DFT-HSE06 gives an In-on-Ag substitution (14-fold site) in Ca2ScAg3 [P4/mmm, #123] (1 in 12) a substitution energy of -0.30 eV. optPBE-vdW gives Na substituting for Sr (site 3 of 3) in SrSiO3 [P-1] (1 in 6) (remark: doubtful: it includes the strain energy of another functional's geometry) a substitution energy of 4.92 eV. PET-MAD-S 1.6 (machine-learned potential) predicts that a Ge-on-Ga substitution in Sc2Pt2Ga [Immm, #71] (1 in 6) has a substitution energy of 0.34 eV. rev-vdW-DF2 gives Al substituting for Mg (12-fold site) in Mg8LaZn4 [C2/m] (1 in 16) (remark: doubtful: it includes the strain energy of another functional's geometry) a substitution energy of -0.13 eV. r2SCAN+rVV10 predicts that a Pt-on-Ir substitution (next to 7 Ir and 5 Ti) in TiIr2 [C2/m, #12] (1 in 24) (remark: doubtful: it includes the strain energy of another functional's geometry) has a substitution energy of -0.28 eV. PET-OMat-S (machine-learned potential) predicts that a Cd-on-Ag substitution in MgAg2In [Fm-3m, #225] (1 in 16) has a substitution energy of 0.56 eV. DFT-HSE06 gives Ca substituting for Ag in delafossite AgInO2 [R-3m] (1 in 7) (remark: doubtful: it includes the strain energy of another functional's geometry) a substitution energy of -2.77 eV. DFT-r2SCAN predicts that an Ag-on-Au substitution in Co2AuSi4 [R-3m, #166] (1 in 4) has a substitution energy of 0.53 eV. r2SCAN+rVV10 predicts that a Cr-on-Si substitution in wurtz-stannite Cu2HgSiS4 (1 in 4) (remark: doubtful: it includes the strain energy of another functional's geometry) has a substitution energy of 0.43 eV. DFT-PBEsol predicts that a Cl-on-Se substitution (site 1 of 2) in Hg2Zn2SeTe3 [Pm, #6] (1 in 4) (remark: doubtful) has a substitution energy of 0.10 eV. DFT-HSE06 gives a Cu-on-Ag substitution in Ag2V3S6Te [P-62m, #189] (1 in 6) a substitution energy of 0.23 eV. DFT-PBEsol predicts that an Al-on-Si substitution in Ti2Mn2Ir2GaSi [P-4m2, #115] (1 in 4) has a substitution energy of 0.38 eV. PET-OMat-S (machine-learned potential) gives a Ni-on-Zn substitution in Zr3RuZn2 [P-3m1, #164] (1 in 12) a substitution energy of -0.21 eV. DFT (LDA) predicts that a Ti-on-In substitution (next to 3 As and 1 Sb) in InAl2As2Sb [Pm, #6] (1 in 4) (remark: doubtful: it includes the strain energy of another functional's geometry) has a substitution energy of 0.33 eV. rev-vdW-DF2 gives Ca substituting for Ba (site 2 of 2) in Ba3ScZr2O9 [P-3m1] (1 in 6) (remark: doubtful: it includes the strain energy of another functional's geometry) a substitution energy of 0.84 eV. PET-MAD-S 1.6 (machine-learned potential) gives an Al-on-Zn substitution (next to 2 Se and 2 Te) in Zn4SSe2Te [Amm2, #38] (1 in 16) a substitution energy of 0.04 eV. MS0 gives an Au-on-Ni substitution (11-fold site) in VNi [Pnma, #62] (1 in 16) (remark: doubtful: it includes the strain energy of another functional's geometry) a substitution energy of 0.58 eV. SCAN+rVV10 gives a Zr-on-Hf substitution in HfAsP [P4/nmm, #129] (1 in 8) (remark: doubtful: it includes the strain energy of another functional's geometry) a substitution energy of -0.36 eV. rVV10 predicts that a Pb-on-Bi substitution (site 3 of 3) in ScBi3Sb2Te9 [P3m1, #156] (1 in 9) has a substitution energy of -0.12 eV. rev-vdW-DF2 gives a Pb-on-Al substitution (site 2 of 2) in Zr8Al4CN3 [P-3m1, #164] (1 in 12) (remark: doubtful: it includes the strain energy of another functional's geometry) a substitution energy of 0.54 eV. DFT-PBEsol gives Hf substituting for Y in YRhAu2 [P4/mmm] (1 in 8) a substitution energy of 0.59 eV. DFT-HSE06 gives P substituting for Te in AgBiTe2 [R-3m] (1 in 14) (remark: doubtful: it includes the strain energy of another functional's geometry) a substitution energy of 1.32 eV. r2SCAN+SOC gives a Pb-on-Al substitution in HfPdAgAl [F-43m, #216] (1 in 8) (remark: doubtful: it includes the strain energy of another functional's geometry) a substitution energy of 1.20 eV. DFT-r2SCAN predicts that a C-on-N substitution (site 3 of 5) in InGa5N5Sb [P3m1, #156] (1 in 15) has a substitution energy of 2.80 eV. MACE-MPA-0+D3(BJ) (machine-learned potential) gives a Se-on-O substitution (5-fold site) in Mg6ZrO8 [Fm-3m, #225] (1 in 32) a substitution energy of 5.24 eV. optB88-vdW predicts that Y substituting for La (4-fold site) in La5Ru2Sn [Fmmm] (1 in 20) (remark: doubtful: it includes the strain energy of another functional's geometry) has a substitution energy of -0.28 eV. r2SCAN+SOC gives a Hf-on-vanadium substitution in VMo7 [R-3m, #166] (1 in 4) (remark: doubtful: it includes the strain energy of another functional's geometry) a substitution energy of 0.18 eV. DFT-r2SCAN predicts that a Ge-on-Sb substitution in CaFe4Sb12 skutterudite (1 in 24) (remark: doubtful: the cells may be in different spin or electronic states, so their differences needn't come from the stated change) has a substitution energy of 0.45 eV. vdW-DF-cx gives As substituting for P in Ni2PO5 [Fddd] (1 in 4) (remark: doubtful: it includes the strain energy of another functional's geometry) a substitution energy of 4.38 eV. DFT-PBEsol predicts that Ru substituting for P in Ag3PSe4 [Pmn21] (1 in 4) has a substitution energy of 1.16 eV. DFT-r2SCAN predicts that a Ba-on-Sr substitution in Sr2PdGa10 [I4/mmm, #139] (1 in 4) has a substitution energy of -0.07 eV. DFT-HSE06 predicts that a Hg-on-In substitution in HfIn2 [P4/mmm, #123] (1 in 16) has a substitution energy of 0.32 eV.